First-principles data

formula  symmetry  system  experimental value  method  result
Ga2SiS  I-42d  (110) surface, 5.9 Å film  -  HISS  computed minimum direct band gap 0.991 eV
MgCd4Se2Te3  No. 8  -  -  HISS  computed minimum direct band gap 1.937 eV; reciprocal of the direction-averaged inverse hole effective mass 0.330 mₑ
AuAsO4  No. 82  (100) surface plane, 15.1 Å film  -  PBEsol  computed minimum direct band gap 1.778 eV
CaSn2Br6  C2/m  -  -  LDA  computed minimum direct band gap 2.189 eV
strontium polonide  No. 225  (001) surface plane, 6.8 Å film  -  v2-sregTM  computed minimum direct band gap 2.112 eV
Cd2HgSe2Te  Cm  (010) surface, 11.0 Å film  -  HSE06  computed minimum direct band gap 1.653 eV
Na2LiRhH6  No. 225  (110) surface plane, 10.2 Å film  -  HSE06  computed minimum direct band gap 4.059 eV
BaCaSn  -  (001) thin film, about 10 Å thick, with Mg for the outermost Ba  -  HISS  computed minimum direct band gap 0.947 eV
TiNiGe half-Heusler  -  (110) surface plane, 11.9 Å film  -  HSE06  computed minimum direct band gap 0.571 eV
Sr2SnS3  No. 15  (110) surface plane, 10.8 Å film  -  HSE06  computed minimum direct band gap 2.717 eV
CsRbAuCl  No. 160  -  -  r2SCAN  computed minimum direct band gap 3.431 eV
ZrAuGa  F-43m  (110) surface, 4.4 Å film  -  HSE06  computed minimum direct band gap 0.323 eV
KNa2P  No. 59  (010) surface plane, 9.6 Å film  -  HSE12  computed minimum direct band gap 1.129 eV
RbK2H2F  I4/mmm  (001) surface, 8.4 Å film  -  HSE06  computed minimum direct band gap 4.746 eV
HfZrS2Se2  No. 8  free-standing 2D crystal, 1 layer  -  rev-vdW-DF2  computed minimum direct band gap 0.813 eV
GaBNP  C2/m  sheet, 3 layers  -  r²SCAN+D3(BJ)-ATM  computed minimum direct band gap 2.309 eV
imiterite (Ag2HgS2)  No. 14  (010) surface plane, 11.8 Å film  -  HSE12s  computed minimum direct band gap 1.744 eV
CsVCl6  No. 12  (010) surface plane, 6.9 Å film  -  HSE03  computed minimum direct band gap 1.895 eV
InGaS2  No. 11  (010) surface plane, 11.0 Å film  -  HISS  computed minimum direct band gap 2.337 eV
Ga4NP2Sb  No. 156  (11-20) surface plane, 5.7 Å film  -  SOGGA  computed minimum direct band gap 0.699 eV
Hf2Sn3S9Se  No. 8  free-standing 2D crystal, 2 layers  -  HSE06+D3(BJ)  computed minimum direct band gap 2.152 eV
Ga4BP5  No. 160  (11-20) surface plane, 3.7 Å film  -  rMS-RPBEl  computed minimum direct band gap 2.112 eV
Rb4BeP2  -  (11-20) thin film, about 9 Å thick (on the ordered crystal's own axes), with Mg for the outermost Be  -  r2SCAN  computed minimum direct band gap 0.690 eV
barium chromate  No. 63  -  BaCrO4 (Pnma): band gap = 2.63 eV  r²SCAN+rVV10  computed minimum direct band gap 2.920 eV